Computed values

the gas-phase reaction Al(C2H5)2(hfac) → AlH(C2H5)(hfac) + C2H4, hfac: hexafluoroacetylacetonate by r²SCAN+rVV10//PBE0-D3(BJ) (remark: not checked against measurements) → ΔH_298K of reaction 132.5 kJ/mol
amorphous phase of InGaZnO4 (3 K/ps quench), O vacancy (charge +1; the missing O was bonded to 3 In and 1 Zn; nearest metals In at 2.1 Å, Zn at 2.2 Å, In at 2.6 Å, In at 3.1 Å and In at 3.3 Å) by HSE06 on r²SCAN geometries (remark: not checked against measurements; a learned potential made the glass; it may ionize in a larger cell; this form is never the stable one in HSE06) → standard deviation σ of the entire In, Ga and H hyperfine pattern in ESR 316.5 mT, rms width of the whole ESR spectrum from In, Ga and H hyperfine coupling with the dominant nucleus omitted 76.3 mT, spin participation number divided by the number of atoms in the cell (N ≈ 170) 0.076
monoclinic HfO2, substitutional lanthanum on the hafnium site, total spin moment of 1 μB in the 0 charge state and 0 μB in the -1 charge state by r²SCAN + one-dimensional multiphonon theory with HSE06 coupling (remark: the host also self-traps holes; from an extrapolated curve; near or past the s-wave limit, so it only shows fast capture; such values missed their lab check badly, and real capture can be far faster) → direct multiphonon hole capture cross-section at 300 K, charge state -1 1.9e-15 cm²
N(CH3)3 adsorbed on W(110) by RPBE//rev-vdW-DF2 (remark: the same calculation in rev-vdW-DF2 missed its lab check) → adsorbate binding energy (negative = attractive) -0.17 eV, energy of formation from CH4(g), NH3(g) and H2(g) 2.99 eV
Ba-substituted perovskite SrTiO3 (2 Ba on Sr sites per 8 formula units), unstressed Cm phase, single quasi-random configuration, pseudocubic frame with a ≤ b ≤ c by LDA (remark: the same calculation in r2SCAN+rVV10 missed its lab check; the cell is polar, so this may be a frozen ferroelectric's response; its symmetry isn't settled; omits the quantum motion that keeps real SrTiO3 non-polar) → soft phonon frequency for polarization along a 60 cm-1, soft-mode wavenumber along b 69 cm-1, c-axis soft-mode frequency 69 cm-1, fraction of the a-axis ionic permittivity due to the soft mode 0.92, ratio of the soft-mode dielectric strength to the ionic permittivity along b 0.56, soft-mode fraction of the ionic dielectric constant along c 0.56
isolated Te⁰–Xe⁰ atom pair, lowest state found, referenced to the free atoms by scalar-relativistic r²SCAN (remark: not checked against measurements) → E_int at R = 1.4 Å 75.56 eV, E_int at R = 1.5 Å 53.30 eV, E_int at R = 1.6 Å 37.44 eV, E_int at R = 1.8 Å 18.07 eV, E_int at R = 2 Å 8.466 eV, E_int at R = 2.2 Å 3.901 eV
In-Ga-Zn oxide (amorphous, 2:1:3 metal atomic ratio), Zn atom (neighbours O at 1.92, 1.93, 1.97 and 1.97 Å; nearest metal Ga at 2.93 Å; 4.37 Å from the defect) at an O vacancy holding one H (charge 0; as H on metal; the missing O was bonded to 2 In, 1 Ga and 1 Zn; nearest metals Zn at 2.1 Å, In at 2.2 Å, In at 2.2 Å, Ga at 2.2 Å and Zn at 3.4 Å) by HSE06 on r²SCAN geometries (remark: a learned potential made the glass; this form is never the stable one in HSE06) → N_s↑ − N_s↓ in the atom's PAW sphere -0.002 electrons, α minus β p-electron population in the atom's PAW sphere -0.003 electrons, atomic d spin population ρ_d within the PAW radius 0.002 electrons
Si, indium–vacancy pair (V_Si–In_Si), total spin moment of 1 μB in the 0 charge state and 2 μB in the -1 charge state by r2SCAN (remark: it has rearranged away from the named sites; the spin is unsure; this method missed its lab check) → ε(0/-) − E_v 0.47 eV, E_c − ε(0/-) 0.30 eV
gaseous GeCl(NMe2)⁺, doublet, cation of: chloro(dimethylamido)germanium by ωB97X-D3(BJ) → Ge–Cl distance 2.120 Å, Ge–N distance 2.061 Å, chlorine–germanium–nitrogen angle 94 degrees
B1-phase Al0.67Sc0.33N with La occupying 16.7% of cation sites, fully relaxed, single Al24Sc16La8N48 SQS by LDA (remark: not checked against measurements) → unit-cell dimension a 4.450 Å
*CH3CH2C(O)CHCHCHCH → *CH3CH2C(O)CHCHCHC + *H over Ru(0001) by rev-vdW-DF2 → C-H separation at the saddle point for the dissociating bond 1.55 Å, magnitude of the imaginary frequency at the transition state in the rigid-slab approximation 778 cm-1, transition-state net Bader charge of the adsorbate -1.00 e, zero-point energy correction to the forward activation energy -0.08 eV
TiN(001)/a-HfO2/TiN(001) stack with 5.2 extra O atoms per nm², La on Hf's site (2.9 Å into the amorphous HfO2 from the electrode's outer plane; nearest its centre are La at 0.0 Å, O at 2.3 Å and O at 2.3 Å) in a stack by PBEsol on r²SCAN geometries (remark: atoms' shifts narrowly missed their lab check; one small model of the interface; the stack has a lower, rebuilt form; includes a wider rearrangement of the stack; atoms move off their sites) → initial-state O 1s core-level shift (CLS) in binding energy due to the defect for a single atom at 2.6 Å from its centre (higher in value of 2 inequivalent sites there) 0.14 eV, N 1s ΔBE due to the defect (initial state, single atom, r = 3.0 Å from the defect centre) -0.08 eV, O 1s ΔBE due to the defect (initial state, single atom, r = 3.0 Å from the defect centre) 0.64 eV, Ti 2p ΔBE due to the defect (initial state, single atom, r = 3.4 Å from the defect centre) -0.62 eV, Hf 4f ΔBE due to the defect (initial state, single atom, r = 3.4 Å from the defect centre) 0.11 eV, O 1s ΔBE due to the defect (initial state, single atom, r = 3.4 Å from the defect centre) 0.06 eV
a (110) superlattice of perovskite SrTiO3 and BaZrO3, 2 and 2 cation planes in turn, stress-free, space group P2, pseudocubic axes a ≤ b by PBEsol on r²SCAN+rVV10 geometries (remark: not checked against measurements; its symmetry isn't settled) → avg. Ti Born effective charge (BEC, aa component) 6.40 e, average Z*_bb(Ti) 6.41 e, ⟨Z*_cc⟩ of Ti 5.04 e, avg. Zr Born effective charge (BEC, aa component) 6.44 e, average Z*_bb(Zr) 6.44 e, ⟨Z*_cc⟩ of Zr 6.08 e
OH-terminated α-cristobalite SiO2(101), 4.9 single SiOH/nm², reaction O-WCl4* + H2O → O-WCl3(OH)* + HCl (co-reactant's ligand exchange; following O-H* + WCl5 → O-WCl4* + HCl; the grafted W is bonded to one O and one OH of the surface), surface supercell of 1.63 nm² by r²SCAN+rVV10 (remark: the saddle may be that of another motion) → Bader atomic charge Q(W) of the reacting atom in the transition-state structure 2.55 e, Bader atomic charge Q(Cl) of the reacting atom in the transition-state structure -0.34 e
the second intermediate in the aqueous cleavage of the Si-O bond of SiF3-OSiH3 (a cluster model of SiO2) by HF with H3O⁺, 3 further explicit waters, etchant at 1 mol/L, its parts already together, associative path; at this point: adduct by ωB97M-V/SMD//B3LYP-D4 → Wiberg bond index of the Si–O bond to the leaving group 0.43, IAO charge on the central Si atom 2.09 e, intrinsic atomic orbital (IAO) charge of the departing oxygen -0.84 e
ring-opening reaction of cyclo[CH(O)CHCHCHCH]* to adsorbed CHCHCHCHCHO over Ir(111) by RPBE//rev-vdW-DF2 (remark: not checked against measurements) → energy of reaction with all species adsorbed separately -0.05 eV
monoclinic (P21/c) Hf0.5Zr0.5O2 with Ge on 6.25% of the cation sites, clamped to the polar phase's (001) plane at +1% biaxial strain, in its own lowest orientation, one quasi-random Hf15Zr15Ge2O64 cell by PBEsol (remark: not checked against measurements) → shortest edge length of the pseudo-cubic unit cell 5.064 Å, intermediate pseudocubic lattice constant 5.136 Å, longest pseudocubic lattice constant 5.320 Å
(CH3)3CN-precovered Mo(110) (2.9 (CH3)3CN per nm²) with adsorbed NH2NH, A = 1.75 nm² by r²SCAN+rVV10//rev-vdW-DF2 (remark: the same calculation in rev-vdW-DF2 missed its lab check on clean surfaces) → ΔE_f [NH3(g)/H2(g) reference] 0.07 eV
In-Ga-Zn oxide (amorphous, 1:3:6 metal atomic ratio), O atom (neighbours Zn at 1.88 Å (which has 4 O), Zn at 1.99 Å (4 O), Zn at 2.03 Å (4 O), Zn at 2.09 Å (4 O); 3.8 Å from the defect) at an O vacancy (charge 0; the missing O was bonded to 2 Ga and 2 Zn; nearest metals Ga at 1.4 Å, Ga at 1.6 Å, Zn at 2.1 Å, Zn at 2.5 Å and Zn at 3.3 Å) by LAK with a full core hole on r²SCAN geometries (remark: such values missed their lab check; a learned potential made the glass) → chemical shift of the O K absorption edge onset vs. the same atom with the defect absent 0.01 eV, O K-edge absorption centroid shift relative to the same atom without the defect 0.14 eV
dissociative electron ionisation of an isolated NiF(OH) molecule into Ni(OH)⁺, atomic fluorine and 2 outgoing electrons by B2GP-PLYP-D3(BJ)//ωB97X-D3(BJ) (remark: not checked against measurements) → reaction threshold energy from thermochemistry at 0 K 13.53 eV
N dangling bond (backed by three Ga) near the interface of HfO2 on GaN(0001), 1.1 Å into the GaN from interface 2, the N face, (000-1), of GaN against HfO2, total charge 0, reaction: N• + H2 → N-H + H by r²SCAN + harmonic transition-state theory (remark: one path at one site in one model; the released atom ends up bonded, not free; only H's modes are counted; no tunnelling; not checked against measurements) → deuterium kinetic isotope effect (k_H/k_D) for the backward reaction at 125 °C 2.3, deuterium kinetic isotope effect (k_H/k_D) for the backward reaction at 400 °C 1.8
Rh [Fm-3m], randomly distributed Al_Rh substitutional defects, N_defects/N_sites = 5.8/100 by PBEsol → d_min(Al–Al) 2.80 Å, shortest Al–Rh distance 2.59 Å, d_min(Rh–Rh) 2.62 Å
bare NiAl(110), Cl atom (bonded to Al and 2 Ni of the surface) of reacted Si2Cl6 (split into Cl5Si2 (on Ni) and Cl (on Al and Ni)), coverage 1.08 per nm² by r²SCAN+rVV10 (remark: other products may be lower) → d(Cl–Al_surf) 2.32 Å, shortest Cl–Ni bond length to the surface 2.41 Å, max. Cl-Ni bond length (adsorbate-substrate) 2.46 Å, vertical position with respect to the top non-H surface atom prior to adsorption 1.7 Å
gaseous ZrHCl2, name: dichlorohydridozirconium by ωB97X-D3(BJ) → Zr–H distance 1.863 Å, central atom–ligand distance d(Zr–Cl) 2.335 Å, Cl–Zr–Cl angle 126 degrees, chlorine–zirconium–hydrogen angle 117 degrees